Calculated properties

## MnK3O3 (space group P2_1/c)
r2SCAN+U results
compression modulus: 42 GPa

## TaHf3N4 (space group Pm-3m)
r2SCAN results
compression modulus: 299 GPa

## Al5Mn2Ta (space group I4/mmm)
r2SCAN results
compression modulus: 111 GPa

## Al2Ga2Mn3 (space group P4/mmm)
r2SCAN results
compression modulus: 78 GPa

## Lu2BaSe4 (space group Pnma)
r2SCAN results
compression modulus: 58 GPa

## IrPuGe2 (space group Immm)
r2SCAN results
compression modulus: 124 GPa

## InCd2AgS4 (space group Cm)
r2SCAN results
compression modulus: 57 GPa

## 12R-FeLiRb2F6
r2SCAN+U results
compression modulus: 46 GPa

## Rh3ZrMg2 (space group P-3m1)
r2SCAN results
compression modulus: 148 GPa

## FeTi63 (space group Fmm2)
r2SCAN results
compression modulus: 116 GPa

## Zn2Zr4S (space group C2/m)
r2SCAN results
compression modulus: 117 GPa

## LiMg14AlO16 (space group P4/mmm)
r2SCAN results
compression modulus: 166 GPa

## SnHgSbP (space group Cc)
r2SCAN+rVV10 results
compression modulus: 54 GPa

## Sc2SeS2 (space group Fddd)
r2SCAN+rVV10 results
compression modulus: 62 GPa

## BeTi4N2 (space group Cmcm)
r2SCAN results
compression modulus: 196 GPa

## Hf3CaN4 (space group I4/mmm)
r2SCAN+rVV10 results
compression modulus: 245 GPa

## zinc-blende beryllium selenide
r2SCAN results
compression modulus: 80 GPa
expt.: bulk modulus 92 GPa (zincblende)

## CdLi4O3 (space group R-3m)
r2SCAN results
compression modulus: 102 GPa

## CuNa3F6 (space group R-3)
r2SCAN+U+rVV10 results
compression modulus: 52 GPa

## Hf2CaP3 (space group P-3m1)
r2SCAN results
compression modulus: 106 GPa

## NaVO2F2 (space group P21)
r2SCAN+rVV10 results
compression modulus: 54 GPa

## Li2Pt3Si (space group R-3m)
r2SCAN results
compression modulus: 144 GPa

## cadmium indium selenide (space group I-42m)
r2SCAN+rVV10 results
compression modulus: 35 GPa

## Bi2RuSc6 (space group P-62m)
r2SCAN+rVV10 results
compression modulus: 77 GPa

## YTe2S (space group Cmcm)
r2SCAN+rVV10 results
compression modulus: 51 GPa

## Al4Ag5 (space group Cmcm)
r2SCAN results
compression modulus: 105 GPa

## Hf3MgN4 (space group Cmmm)
r2SCAN results
compression modulus: 247 GPa

## In28Ga3SbO48 (space group P-1)
r2SCAN results
compression modulus: 169 GPa

## SrNi10Sb6 (space group Pnma)
r2SCAN results
compression modulus: 106 GPa

## InBa4SbO8 (space group Cmmm)
r2SCAN results
compression modulus: 105 GPa

## Mg2YO3 (space group Immm)
r2SCAN results
compression modulus: 143 GPa

## AlCu3Ca4 (space group Cm)
r2SCAN results
compression modulus: 38 GPa